Q: What does one-shot HSE06 on r²SCAN+rVV10 orbitals and geometries give for a vacuum-separated HfO<sub>2</sub> (110) slab containing 8 cation planes and constructed from the tetragonal structure (space group P42/nmc) (bare slab, lateral cell dimensions optimized, areas based on the original cut, indices in the 3.6 × 3.6 × 5.2 Å basis) (remark: this method missed its lab check; the k-mesh can miss a band edge)?
A: The ionisation energy (from the bulk band edge, mean of both faces) is 9.08 eV.

Task: estimate the r²SCAN result for a Zn atom (bonded to 4 O at 1.95 to 2.12 Å) in non-crystalline In–Ga–Zn oxide with [In]:[Ga]:[Zn] = 2:1:2 (pristine, quenched model 4) (remark: such values missed their lab check; a learned potential made the glass).
Answer: quadrupole coupling C_Q of ⁶⁷Zn 21.1 MHz and field-gradient asymmetry η 0.53

Task: estimate the a mean-field microkinetic model on r²SCAN+rVV10//rev-vdW-DF2 (worse than guessing on published processes) result for the (EtCp)Ir(CHD)/N<sub>2</sub>O thermal ALD process for Ir on Ir(111) (doses: 10 Pa for 2 s then 100 Pa for 10 s, with 5 s purges, chd: 1,3-cyclohexadiene) (remark: this model missed its lab check; the model has no sink for the precursor's carbon, so any that stays limits growth; self-limited growth, with solid C favoured).
Answer: net Ir growth per cycle (300 °C) 0.24 atoms/nm²

Q: What does RPBE give for Nb segregated to the coincidence interface between Mo(110) and Ru(0001) (1.05 nm² of interface per solute atom, supercell with 15:16 surface cells, rotation angle 24.7°, in-plane strains in Ru of 3% and 0.9%) (remark: the same calculation in r2SCAN missed its lab check; an idealized interface, with no sites tried inside the Ru)?
A: The Rice-Wang change in the work of separation per solute atom (negative if embrittling) (solute on the Mo fracture surface) is -0.03 eV.

Q: What does ωB97M-V//ωB97X-D3(BJ) give for gaseous CoOCl (name: chlorooxocobalt) (remark: not checked against measurements; the double hybrid and the other functionals disagree; spin-contaminated)?
A: The vertical ionization energy is 11.26 eV.

Q: What does CCSD(T)//PBE0-D3(BJ) give for the gas-phase reaction Hf(MeCp)2Me(OMe) + H2O → Hf(MeCp)Me(OH)(OMe) + MeCpH (remark: not checked against measurements; the barrier from the reactants' complex may be much higher)?
A: The activation enthalpy at 298 K (one step, from separated reactants) is 83.9 kJ/mol.

Q: What does r²SCAN on r²SCAN+rVV10 geometries give for a C atom (in C6H15HfN2; bonded to 2 H, N and C) of the adsorbed product of the step O-Hf(NEtMe)3* → O-Hf(NEtMe)(NMeCHMe)* + HNEtMe (earlier: Hf(NEtMe)4 binds at O-H and loses NEtMe as HNEtMe) on OH-terminated α-cristobalite SiO<sub>2</sub>(101) bearing 4.9 single Si–OH groups per square nanometer (adsorbed at a surface density of 0.61 × 10¹⁴ per cm²) (remark: the product may have lower forms)?
A: The Bader charge of C (ground state) is 0.35 e, the Bader charge of C (with the core hole, counting its charge) is -0.75 e and the adsorbate's gain of Bader electrons with the core hole (which overstates the charge transfer) is 0.10.

Q: What does HSE give for interstitial H atom in the vicinity of the a-Al<sub>2</sub>O<sub>3</sub>/a-InGaZn<sub>4</sub>O<sub>7</sub> interface (on the a-InGaZn<sub>4</sub>O<sub>7</sub> side, 2.2 Å from interface 1, bonds: 1 O at charge +1, 2 Ga at charge -1) (remark: one site in one model; a metastable level; the glass itself may hold the carrier; this method missed its lab check; includes rebonding)?
A: The vertical level above valence band of amorphous InGaZn4O7 (charge -1 to 0) is 0.00 eV, the relaxation energy after the vertical transition (charge -1 to 0) is 1.59 eV and the mass-weighted displacement ΔQ between the charge states (0/-1) is 9.3 amu^½ Å.

Task: estimate the CCSD(T)//PBE0-D3(BJ) result for the gas-phase reaction AlMe2(OiPr) + NH3 → AlMe(NH2)(OiPr) + CH4 (remark: not checked against measurements; the barrier from the reactants' complex may be much higher).
Answer: activation enthalpy at 298 K (one step, from separated reactants) 29.5 kJ/mol

Task: estimate the r²SCAN result for an O atom (bonded to 2 Ga and 1 Zn; 2.76 Å from the defect) at an O vacancy holding one H (charge +1; as H on metal; the missing O was bonded to 2 Ga and 2 Zn; nearest metals Ga at 1.8 Å, Zn at 2.1 Å, Ga at 2.4 Å, Zn at 2.6 Å and Ga at 3.4 Å) in amorphous oxide of Ga and Zn in the atomic ratio 2:1 (remark: not checked against measurements; a learned potential made the glass; without the cell's charged background, about 0.2 eV higher per unit of positive charge; with the core hole its sign may differ).
Answer: initial-state O 1s binding-energy shift (relative to its element's mean in the defect-free film) -0.25 eV and initial-state O 1s binding-energy shift (relative to the same atom without the defect) 0.33 eV

Task: estimate the rev-vdW-DF2 result for isolated sodium adatom on an unsupported 2H-WSe<sub>2</sub> monolayer (remark: depends on the cell's size; such values missed their lab check).
Answer: transition level above valence band (+1/0) 1.11 eV, transition level below conduction band (+1/0) 0.49 eV, transition level relative to the vacuum level (+1/0) -4.21 eV, transition level above valence band (0/-1) 1.92 eV, transition level below conduction band (0/-1) -0.32 eV and transition level relative to the vacuum level (0/-1) -3.40 eV

Q: What does PBEsol with a finer k-mesh on r²SCAN+rVV10 geometries give for a shorted MIM capacitor with a wurtzite Al<sub>0.67</sub>Sc<sub>0.33</sub>N(0001) dielectric and Al(111) electrodes (8 cation planes thick, ordered alloy with zigzag chains of the rarer cation, fcc Al strained to fit the film, abrupt single-domain model, with 2/3 N added for each outermost cation at its top interface) (remark: not checked against measurements; an electrode reconstructed)?
A: The energy difference between the polarities (polarized up minus down) is -0.18 J/m².

Task: estimate the rev-vdW-DF2//r²SCAN+rVV10 result for MoOCl4 adsorbed on a full inhibitor layer of 3-hexyne (bound by hexyne → C6H9* + ½ H2; 3.3 per nm²), less one molecule per cell, on bare Mo(110) (1.54 nm² cell) (remark: not checked against measurements).
Answer: molecular adsorption energy (negative if bound) -4.27 eV

Task: estimate the ωB97M(2)//PBE0-D3(BJ) result for the gas-phase reaction Zr(NMe2)3(NSi2H6) → Zr(NMe2)3 + NSi2H6 (NSi2H6: disilylamido) (remark: not checked against measurements).
Answer: bond dissociation enthalpy at 298 K 476.4 kJ/mol

Task: estimate the HSE06 on r²SCAN geometries result for the coherent twin boundary with (111) as the twin plane in cubic aluminum antimonide (F-43m) (rotation twin, 2% biaxial tensile strain in the plane, repeat distance 36 Å) (remark: not checked against measurements).
Answer: calculated band gap without the fault 1.442 eV

Task: estimate the DD-r²SCAN result for N on the O site in zircon (ZrSiO<sub>4</sub>) (lowest-energy structure taken separately for each charge) (remark: not checked against measurements).
Answer: relaxation volume (charge 0) 2.7 Å³

Task: estimate the rev-vdW-DF2//r²SCAN+rVV10 result for the etch step Cl2(g) → Cl (held as an anion, near the surface but with no covalent bond to it) + Cl (on the site's own Si and its neighbour Ge), with the surface's Si-Ge parted (the first reaction of Cl2 near the Si-Ge back bond of (*Ge)(*GeCl)(*Si)SiCl) on Si<sub>0.5</sub>Ge<sub>0.5</sub>(100)-(2×1) slab with every dimer atom bonded to a single Cl (in-plane supercell area: 1.22 nm2) (remark: not checked against measurements; one random arrangement of the alloy).
Answer: adsorption energy before reaction (negative if bound) -0.19 eV and reaction energy (from the separated reactants to the product) -0.27 eV

Q: What does r²SCAN give for a Zn atom (bonded to 5 O; 2.35 Å from the defect) at interstitial H (charge +1; as a hydroxyl; nearest metals Zn at 2.3 Å, Zn at 2.4 Å, Zn at 2.4 Å, In at 2.5 Å and Zn at 2.6 Å) in amorphous In-Ga-Zn oxide (In:Ga:Zn = 1:1:4) (remark: not checked against measurements; a learned potential made the glass; includes a lasting rearrangement of the glass; without the cell's charged background, about 0.2 eV higher per unit of positive charge; with the core hole its sign may differ)?
A: The initial-state Zn 1s binding-energy shift (relative to its element's mean in the defect-free film) is 0.19 eV and the initial-state Zn 1s binding-energy shift (relative to the same atom without the defect) is 0.32 eV.

Task: estimate the r²SCAN result for Ni substituting for Al at the Σ9 (221)[1-10] symmetric tilt grain boundary in CsCl-type NiAl (substituting for Al 1.7 Å from the boundary plane, one antisite atom per 0.74 nm²) (remark: not checked against measurements).
Answer: segregation energy from a substitutional site in bulk NiAl (negative if bound) -0.16 eV

Task: estimate the LAK ΔSCF on r²SCAN geometries result for a Hf atom (bonded to 5 O at 1.98 to 2.25 Å; 2.7 Å into the monoclinic HfO2(001) from the electrode's outer plane) in a stack of monoclinic HfO2(001) between Ti3AlC(001) electrodes (remark: atoms' shifts narrowly missed their lab check; one small model of the interface; the stack's own moments are left out; a final state screened by an electron from the metal, up to 1 eV under the poorly screened one; the oxide's binding energies are probably too high).
Answer: difference of the Hf 4f binding energy from that of gaseous HfF4 (the solid's counted from the Fermi level, and the gas's from the vacuum level) -9.04 eV

Q: What does r²SCAN + T-matrix and Boltzmann transport give for a vacancy on As's site in cubic BAs (F-43m) (charge +1, no free-carrier scattering, 1e20 defects/cm³) (remark: this method missed its lab check on dopants that give free carriers; a lower structure may have been missed; this charge state may not be the stable one)?
A: The lattice thermal conductivity at 200 K is 133 W/(m K), the lattice thermal conductivity at 400 K is 81.6 W/(m K) and the lattice thermal conductivity at 600 K is 65.0 W/(m K).

Task: estimate the ωB97M-V//ωB97X-D3(BJ) result for TiCl(NH<sub>2</sub>)⁻ formation through loss of neutral NH<sub>2</sub> in DEA to gaseous TiCl(NH<sub>2</sub>)<sub>2</sub> (remark: not checked against measurements).
Answer: thermochemical threshold energy at 0 K 3.09 eV

Task: estimate the CCSD(T)//ωB97X-D3(BJ) result for gaseous Ga(OAc) (name: (acetato)gallium) (remark: not checked against measurements; more diffuse functions might bind the anion more; the ion is at best metastable).
Answer: adiabatic electron affinity -0.01 eV and anion vertical detachment energy 0.19 eV

Task: estimate the r²SCAN + T-matrix and Boltzmann transport result for Sb on the C site in 3C-silicon carbide (+1 charge state, 1 × 10²⁰ defects per cm³, at 300 K within the relaxation time approximation, excluding scattering by free carriers) (remark: this method missed its lab check on dopants that give free carriers; the defect's scattering is probably a little low; may not be converged in the phonon mesh).
Answer: phonon frequency (below which 50% of the heat is carried) 2.1 THz and phonon mean free path (below which 50% of the heat is carried) 1300 nm

Q: What does r²SCAN on HSE06 geometries give for the Sn–vacancy complex (Sn<sub>Ga</sub>–Va<sub>Zn</sub>) in monoclinic IGZO (P2/m) (Ga and Zn ordered in rows, charge 0, spin 1/2, about C1 symmetry, nucleus: In with 6 O at 2.13 to 2.22 Å, 2.22 Å from the atom with the most spin, the lower in isotropic coupling's size of 2 such) (remark: this charge is never the stable one; the isotropic part lacks core polarization)?
A: The isotropic ¹¹⁵In hyperfine coupling a is -170 MHz and the axial ¹¹⁵In hyperfine coupling b (A∥ = a + 2b) is 1.18 MHz.

Q: What does scalar-relativistic r²SCAN give for an isolated neutral B–Ar atom pair (lab energies for B on stationary Ar, classical scattering off the repulsive wall of the lowest electronic state found) (remark: not checked against measurements)?
A: The nuclear stopping cross section (at 127 eV) is 88.1 eV Å², the nuclear stopping cross section (at 381 eV) is 130 eV Å², the nuclear stopping cross section (at 1271 eV) is 167 eV Å² and the nuclear stopping cross section (at 3812 eV) is 184 eV Å².

Q: What does LAK on r²SCAN geometries give for an O atom (bonded to 2 Ga and 1 Zn; 2.79 Å from the defect) at interstitial H (charge -1; as H on metal; nearest metals Ga at 1.6 Å, Ga at 2.2 Å, Ga at 3.2 Å, Ga at 3.3 Å and In at 3.4 Å) in non-crystalline In–Ga–Zn oxide with [In]:[Ga]:[Zn] = 1:4:1 (remark: such values missed their lab check; a learned potential made the glass; usually not the lowest form at this charge; includes a lasting rearrangement of the glass)?
A: The quadrupole coupling C_Q of ¹⁷O is 5.38 MHz.

Task: estimate the r²SCAN-D4//ωB97X-D3(BJ) result for gaseous ZnEt(iPr) (name: ethyl(isopropyl)zinc) (remark: not checked against measurements; more diffuse functions might bind the anion more; the ion is at best metastable).
Answer: adiabatic electron affinity -0.29 eV and anion vertical detachment energy 0.26 eV

Task: estimate the r²SCAN result for 3C-SiC:Te (F-43m, 0.926% of Si sites, [Te] = 4.5×10²⁰ cm⁻³) (periodic neutral impurities, r2SCAN lattice of the undoped host, spin-orbit coupling neglected) (remark: the same calculation in HSE06 missed its lab check).
Answer: Fermi level above the valence band edge 2.093 eV, optical effective mass of the electrons 0.361 m_e and unscreened plasma energy 1.85 eV

Task: estimate the r²SCAN+rVV10 result for zinc-blende-type AlN alloyed with Ga at a cation fraction of 66.7% (zero external stress, random alloy modelled by one Ga<sub>32</sub>Al<sub>16</sub>N<sub>48</sub> SQS).
Answer: volume per cation site 21.99 Å³

Q: What does HSE give for a regular O atom (as a self-trapping site) near the interface of amorphous HfO2 on amorphous In3GaZn2O8 (at a depth of 5.3 Å in amorphous HfO<sub>2</sub> from interface 2, 2-fold coordinated by Hf) (remark: one site in one model; the carrier is trapped on other atoms nearby)?
A: The net spin moment (charge state +1) is 1 μB and the largest Hirshfeld spin of one atom, on O (charge state +1) is 0.76 μB.

Task: estimate the HSE06//r²SCAN+rVV10 result for the removal of one surface atom as AlF3(g) on AlN(0001) after 8.0 HF per nm² adsorb on a surface having three Al–NH<sub>2</sub> and one Al–NH<sub>3</sub> per four top-layer Al atoms (in-plane supercell area: 1.00 nm2) (remark: not checked against measurements; an upper bound; the polar slab has an unscreened field).
Answer: removal energy (at the easiest site found, with any ligands taken from the surface) 6.52 eV